Computed values

Q: What does transition-state theory on optB88-vdW//r2SCAN+rVV10 (no better than guessing on published processes) give for the initial uptake of MoCl5 after the inhibitor aniline (100 Pa; a layer with a one-molecule gap in each cell wherever it stays) on bare WC(0001), ending in W versus amorphous SiO2 with 4.1 OH per nm² (gas-phase precursor at a pressure of 10 Pa) (remark: r2SCAN+rVV10 missed its lab check on sticking probabilities; first steps on ideal surfaces, not a film's selectivity; one patch of a glass that a learned potential made; the slab has a lower form; this approach missed its lab check on selectivity; uptake on SiO2 may be too low; uptake on WC(0001) is rough)?
A: The log₁₀(r(WC(0001))/r(SiO$_2$)), T = 250 °C is 0.0, the log₁₀(r(WC(0001))/r(SiO$_2$)), T = 400 °C is 0.4 and the log₁₀(r(WC(0001))/r(SiO$_2$)), T = 550 °C is 1.